Simulation summary

Calculations on Na2CaHfO4 in C2 with r²SCAN yield a mass per unit volume of 5.38 g/cm^3 and an E_coh per atom of 5.61 eV per atom.
With r²SCAN, we obtain for Cs2TeO3 in P-3m1 a mass per unit volume of 4.55 g/cm^3, a decomposition energy ΔEd (compound minus competing phases) of -118 meV atom⁻¹ and an E_coh per atom of 3.64 eV per atom.
Calculations on BaPd2Al2 in I4/mmm with GGA-PBEsol yield a mass per unit volume of 6.24 g/cm^3 and a DOS at EF of 0.59 per eV per atom.
With r²SCAN, we obtain for spinel CdIn2Se4 a mass per unit volume of 5.84 g/cm^3, a decomposition energy ΔEd (compound minus competing phases) of 19 meV atom⁻¹ and an E_coh per atom of 3.00 eV per atom. As measured, CdIn2Se4 (P-42m) has a density of 5.54 g/cm³ (direct experimental density, not x-ray).
With GGA-PBEsol, we obtain for ZrMo3Tc4 in Im-3m a mass per unit volume of 10.49 g/cm^3 and a DOS at EF of 0.85 per eV per atom.
With r²SCAN+U, we obtain for LiCoF4 in Cmmm a mass per unit volume of 3.75 g/cm^3 and a decomposition energy ΔEd (compound minus competing phases) of -23 meV atom⁻¹.
Calculations on Tl2PbZr2S4 in P-3m1 with r²SCAN+rVV10 yield a mass per unit volume of 6.74 g/cm^3, a decomposition energy ΔEd (compound minus competing phases) of 66 meV atom⁻¹, an E_coh per atom of 4.74 eV per atom and a DOS at EF of 0.52 per eV per atom.
With r²SCAN, we obtain for Li3Ca4RhN4 in Cmmm a mass per unit volume of 2.99 g/cm^3, a decomposition energy ΔEd (compound minus competing phases) of 35 meV atom⁻¹ and an E_coh per atom of 3.87 eV per atom.
Calculations on BiSeBr in P3m1 with r²SCAN+rVV10 yield a mass per unit volume of 6.45 g/cm^3, a decomposition energy ΔEd (compound minus competing phases) of 7 meV atom⁻¹ and an E_coh per atom of 2.87 eV per atom. In the lab, BiSeBr (Pnma) shows a density of 6.94 g/cm³ (298 K, X-ray).
Calculations on cubic Na3Sb in Fm-3m with r²SCAN yield a mass per unit volume of 3.05 g/cm^3 and an E_coh per atom of 2.00 eV per atom. When Na3Sb (P63/mmc) is measured, the density is 2.69 g/cm³ (X-ray density).
Calculations on Sr2Pt2Cd in Immm with r²SCAN yield a mass per unit volume of 9.04 g/cm^3, a decomposition energy ΔEd (compound minus competing phases) of 1 meV atom⁻¹, an E_coh per atom of 4.02 eV per atom and a DOS at EF of 0.45 per eV per atom.
Calculations on AcTe3S in P4/nmm with DFT-LDA yield a mass per unit volume of 7.23 g/cm^3 and a DOS at EF of 0.31 per eV per atom.
Calculations on LiSr2Mg7P2 in P4/nmm with r²SCAN yield a mass per unit volume of 2.52 g/cm^3, a decomposition energy ΔEd (compound minus competing phases) of 68 meV atom⁻¹, an E_coh per atom of 2.47 eV per atom and a DOS at EF of 0.27 per eV per atom.
Calculations on ZrF3 in P4/ncc with r²SCAN yield a mass per unit volume of 5.19 g/cm^3 and an E_coh per atom of 5.80 eV per atom. Experiment gives ZrF3 (phase not stated) a density of 4.26 g/cm³.
With r²SCAN+rVV10, we obtain for CsRb2PtGe4 in Pmmn a mass per unit volume of 5.07 g/cm^3, a decomposition energy ΔEd (compound minus competing phases) of 40 meV atom⁻¹, an E_coh per atom of 3.41 eV per atom and a DOS at EF of 0.21 per eV per atom.
Calculations on W2XeS4 in P-6m2 with r²SCAN+rVV10 yield a mass per unit volume of 5.90 g/cm^3, a decomposition energy ΔEd (compound minus competing phases) of 44 meV atom⁻¹ and an E_coh per atom of 4.92 eV per atom.
Calculations on LaAu2Cd2 in I4/mmm with r²SCAN yield a mass per unit volume of 10.72 g/cm^3, a decomposition energy ΔEd (compound minus competing phases) of -8 meV atom⁻¹, an E_coh per atom of 3.19 eV per atom and a DOS at EF of 0.51 per eV per atom.
With r²SCAN+rVV10, we obtain for CoTe2 in P-3m1 (no spin) a mass per unit volume of 7.74 g/cm^3, an E_coh per atom of 3.50 eV per atom and a DOS at EF of 0.445 per eV per atom. Experimentally, CoTe2 (marcasite, Pnnm) has a density of 8 g/cm³ (from X-ray cell) and a cohesive energy of 3.1 eV per atom (atomization enthalpy at 298 K, emf cell).
With r²SCAN+rVV10, we obtain for hemimorphite (Zn4Si2O7(OH)2·H2O) a mass per unit volume of 3.52 g/cm^3, a decomposition energy ΔEd (compound minus competing phases) of 17 meV atom⁻¹ and an E_coh per atom of 4.62 eV per atom. Experimentally, Zn4Si2O7(OH)2·H2O (Imm2) has a density of 3.5 g/cm³ (hemimorphite, specific gravity of mineral).
With r²SCAN, we obtain for Ti2ReC in P4/mmm a mass per unit volume of 9.14 g/cm^3, an E_coh per atom of 6.68 eV per atom and a DOS at EF of 0.673 per eV per atom.
Calculations on SbOCl in Pnma with r²SCAN+rVV10 yield a mass per unit volume of 4.31 g/cm^3, a decomposition energy ΔEd (compound minus competing phases) of 30 meV atom⁻¹ and an E_coh per atom of 3.63 eV per atom. Measurements on SbOCl (P21/c) find a density of 4.31 g/cm³.
With GGA-PBEsol, we obtain for Hf3Tc3BeGe2 in P-62m a mass per unit volume of 11.80 g/cm^3 and a DOS at EF of 0.79 per eV per atom.
With r²SCAN+rVV10, we obtain for LiAg2IBr2 in I-4m2 a mass per unit volume of 4.81 g/cm^3, a decomposition energy ΔEd (compound minus competing phases) of 43 meV atom⁻¹ and an E_coh per atom of 2.83 eV per atom.
Calculations on CsTlF2 in Fm-3m with r²SCAN+rVV10 yield a mass per unit volume of 7.42 g/cm^3, a decomposition energy ΔEd (compound minus competing phases) of 119 meV atom⁻¹ and an E_coh per atom of 3.51 eV per atom.